Formula	Space group	System	Functional	Remark	Trapping energy E_trap [eV]
chalcopyrite CuGaSe2	I-42d	excess electron self-trapped as a small polaron	DFT-r2SCAN	no self-trapped carrier was found	0.00
CsOH·2H2O	Pca2_1	excess electron self-trapped as a small polaron	DFT-r2SCAN	no self-trapped carrier was found	0.00